Computed values

We ran PW6B95-D3(BJ)//ωB97X-D3(BJ) on the gas-phase insertion Co(tmeda)Cl2 + SiF2 → Co(SiClF2)(tmeda)Cl (tmeda: tetramethylethylenediamine) (remark: the same calculation in ωB97M-V missed its lab check on transition metals' reaction enthalpies) and found that its enthalpy change from reactants to products at 298 K is -119.8 kJ mol⁻¹.
We ran PW6B95-D3(BJ)//ωB97X-D3(BJ) on the gas-phase silylation Cu(dmap)2 + SiH2Cl2 → Cu(SiHCl2)(dmap) + Hdmap (Hdmap: 1-dimethylamino-2-propanol, dmap: 1-dimethylamino-2-propoxide) (remark: not checked against measurements) and found that its enthalpy change from reactants to products at 298 K is 81.1 kJ mol⁻¹.
We ran PBE0-D3(BJ) on the gas-phase reaction HfI3 → HfI2 + I (remark: not checked against measurements) and found that its molar enthalpy of reaction at 298 K is 358.7 kJ mol⁻¹.
We ran r2SCAN-D4//ωB97X-D3(BJ) on the gas-phase protolysis WCl5 + H2O2 → W(OOH)Cl4 + HCl (remark: the same calculation in ωB97M-V missed its lab check on transition metals' reaction enthalpies; strong spin-orbit coupling is left out) and found that its enthalpy change from reactants to products at 298 K is -32.2 kJ mol⁻¹.
We ran r2SCAN-D4//ωB97X-D3(BJ) on the gas-phase abstraction MoO2Cl2 + GeH3 → MoO2Cl + GeH3Cl (remark: the same calculation in ωB97M-V missed its lab check on transition metals' reaction enthalpies) and found that its enthalpy change from reactants to products at 298 K is 27.6 kJ mol⁻¹.
We ran ωB97M-V//ωB97X-D3(BJ) on the ligand-exchange pathway from AlH(CH₃)₂ + GeH₄ to AlH₂(CH₃) + GeH₃CH₃ in the gas phase (remark: not checked against measurements) and found that its enthalpy change from reactants to products at 298 K is 17.5 kJ mol⁻¹, its ΔG_r at 1 bar and 100 °C is 15.5 kJ mol⁻¹, its ΔG_r at 1 bar and 200 °C is 14.5 kJ mol⁻¹, its ΔG_r at 1 bar and 300 °C is 13.5 kJ mol⁻¹ and its ΔG_r at 1 bar and 400 °C is 12.5 kJ mol⁻¹.
When the gas-phase proton-transfer reaction In(CH₃)₂(NH₂) + NH₃ → In(CH₃)(NH₂)₂ + CH₄ is calculated with CCSD(T)//ωB97X-D3(BJ), the enthalpy change from reactants to products at 298 K is -32.8 kJ mol⁻¹.
When the gas-phase insertion B(CH3)3 + GeH2 → CH3B(CH3)GeH2CH3 is calculated with PBE0-D3(BJ)//ωB97X-D3(BJ), the enthalpy change from reactants to products at 298 K is -137.4 kJ mol⁻¹.
When the vapor-phase reaction of the amidinate Rh(Me-amd)(CO)₂ with HBr yielding RhH(Me-amd)Br(CO)₂ (Me-amd: N,N'-dimethylacetamidinate) is calculated with PW6B95-D3(BJ)//ωB97X-D3(BJ) (remark: the same calculation in ωB97M-V missed its lab check on transition metals' reaction enthalpies; the path may end in a higher isomer of the product), the enthalpy change from reactants to products at 298 K is -36.8 kJ mol⁻¹.
We ran PBE0-D3(BJ)//ωB97X-D3(BJ) on the ligand-exchange pathway from Sc(C₂H₅)₂Cl + Zn(C₂H₅)₂ to Sc(C₂H₅)₃ + Zn(C₂H₅)Cl in the gas phase (remark: not checked against measurements) and found that its enthalpy change from reactants to products at 298 K is 77.5 kJ mol⁻¹.
We ran PW6B95-D3(BJ)//ωB97X-D3(BJ) on the gas-phase protolysis Sc(NH2)Br2 + NH3 → Sc(NH2)2Br + HBr (remark: the same calculation in ωB97M-V missed its lab check on transition metals' reaction enthalpies) and found that its enthalpy change from reactants to products at 298 K is 110.2 kJ mol⁻¹.
We ran ωB97M-V//ωB97X-D3(BJ) on the gas-phase abstraction Ru(EtCp)(dmpd) + F → Ru(cyclo[C(CH2CH2)CHCHCHCH])(dmpd) + HF (dmpd: 2,4-dimethylpentadienyl) (remark: this method missed its lab check on transition metals' reaction enthalpies) and found that its enthalpy change from reactants to products at 298 K is -90.4 kJ mol⁻¹, its ΔG_r at 1 bar and 100 °C is -94.7 kJ mol⁻¹, its ΔG_r at 1 bar and 200 °C is -96.1 kJ mol⁻¹, its ΔG_r at 1 bar and 300 °C is -97.6 kJ mol⁻¹ and its ΔG_r at 1 bar and 400 °C is -99.1 kJ mol⁻¹.
When the gas-phase metathesis of Ti(CH₃)Cl₃ with SiH₃N(CH₃)₂ to form Ti(N(CH₃)₂)(CH₃)Cl₂ and SiH₃Cl is calculated with PBE0-D3(BJ)//ωB97X-D3(BJ) (remark: not checked against measurements), the enthalpy change from reactants to products at 298 K is 5.5 kJ mol⁻¹.
When the gas-phase abstraction step Al(CH₃CH(CH₃)O)(CH₃)₂ + F → Al(CH₃C(CH₃)O)(CH₃)₂ + HF is calculated with PW6B95-D3(BJ)//ωB97X-D3(BJ), the enthalpy change from reactants to products at 298 K is -182.6 kJ mol⁻¹.
We ran PBE0-D3(BJ)//ωB97X-D3(BJ) on the gas-phase abstraction MoHCp(CO)3 + CH3 → MoCp(CO)3 + CH4 (remark: the same calculation in ωB97M-V missed its lab check on transition metals' reaction enthalpies) and found that its enthalpy change from reactants to products at 298 K is -148.2 kJ mol⁻¹.
We ran PBE0-D3(BJ)//ωB97X-D3(BJ) on the gas-phase protolysis Zr(CH3O)3Cl + CH3OH → Zr(CH3O)4 + HCl (remark: the same calculation in ωB97M-V missed its lab check on transition metals' reaction enthalpies) and found that its enthalpy change from reactants to products at 298 K is 40.4 kJ mol⁻¹.
When the gas-phase oxidative addition of SiH₄ to Pt(CH₂CHCH₂)₂ to form PtH(CH₂CHCH₂)₂(SiH₃) is calculated with PW6B95-D3(BJ)//ωB97X-D3(BJ) (remark: the same calculation in ωB97M-V missed its lab check on transition metals' reaction enthalpies), the enthalpy change from reactants to products at 298 K is -3.0 kJ mol⁻¹.
When the insertion Ta(CH₃)₃Cl₂(g) + SiCl₂(g) → Ta(SiCl₃)(CH₃)₃Cl(g) is calculated with CCSD(T)//ωB97X-D3(BJ) (remark: the same calculation in ωB97M-V missed its lab check on transition metals' reaction enthalpies), the enthalpy change from reactants to products at 298 K is -76.3 kJ mol⁻¹.
When the gas-phase oxidative addition Ir(CH2CHCH2)(CO)3 + CH3OH → IrH(CH2CHCH2)(CH3O)(CO)3 is calculated with PW6B95-D3(BJ)//ωB97X-D3(BJ) (remark: the same calculation in ωB97M-V missed its lab check on transition metals' reaction enthalpies), the enthalpy change from reactants to products at 298 K is 69.6 kJ mol⁻¹.
We ran ωB97M-V//ωB97X-D3(BJ) on the gas-phase proton-transfer reaction BBrF₂ + HF → BF₃ + HBr and found that its enthalpy change from reactants to products at 298 K is -78.9 kJ mol⁻¹, its ΔG_r at 1 bar and 100 °C is -76.0 kJ mol⁻¹, its ΔG_r at 1 bar and 200 °C is -75.0 kJ mol⁻¹, its ΔG_r at 1 bar and 300 °C is -74.0 kJ mol⁻¹ and its ΔG_r at 1 bar and 400 °C is -72.9 kJ mol⁻¹.
When the oxidative addition reaction Ru(dmbd)(CO)₂ + HBr → RuH(dmbd)Br(CO)₂ in the gas phase (dmbd: 2,3-dimethylbutadiene) is calculated with PBE0-D3(BJ)//ωB97X-D3(BJ) (remark: the same calculation in ωB97M-V missed its lab check on transition metals' reaction enthalpies; the path may end in a higher isomer of the product), the enthalpy change from reactants to products at 298 K is -98.8 kJ mol⁻¹.
When the gas-phase abstraction RhH(PF3)4 + Cl → Rh(PF3)4 + HCl is calculated with PBE0-D3(BJ)//ωB97X-D3(BJ) (remark: the same calculation in ωB97M-V missed its lab check on transition metals' reaction enthalpies), the enthalpy change from reactants to products at 298 K is -114.1 kJ mol⁻¹.
When the gas-phase abstraction Ti(N(CH3)2)2Cl2 + NH2 → Ti(CH3NCH2)(N(CH3)2)Cl2 + NH3 is calculated with PW6B95-D3(BJ)//ωB97X-D3(BJ) (remark: the same calculation in ωB97M-V missed its lab check on transition metals' reaction enthalpies), the enthalpy change from reactants to products at 298 K is -127.6 kJ mol⁻¹.
When the gas-phase protolysis of Rh(cod)Cp by PH₃ to Rh(PH₂)(cod) + C5H6 (cod: 1,5-cyclooctadiene) is calculated with r2SCAN-D4//ωB97X-D3(BJ) (remark: the same calculation in ωB97M-V missed its lab check on transition metals' reaction enthalpies), the enthalpy change from reactants to products at 298 K is 140.1 kJ mol⁻¹.